S-substituted 4H-SiC (P63mc, 2.78% of Si atoms replaced, dopant density 1.3×10²¹ cm⁻³) (neutral dopants in a periodic supercell, hexagonal site with 4 C neighbours, lattice fixed at the undoped host's r2SCAN values, site symmetry m, without spin-orbit coupling) was studied in LAK on r2SCAN geometries (remark: not checked against measurements; another form is close in energy, and other methods may prefer it), where its calculated centroid of the second-lowest in-gap impurity band, measured from the valence band maximum equals 2.96 eV, its calculated bottom of the second-lowest impurity band in the gap above the valence band edge equals 2.53 eV, its calculated top of the second-lowest impurity band in the gap above the valence band edge equals 3.20 eV, its filling of the second-lowest impurity band in the gap equals 0.0 %, its fraction of the second-lowest impurity band in the gap localized on S equals 28 % and its fraction on the neighbours of S of the second-lowest impurity band in the gap equals 34 %.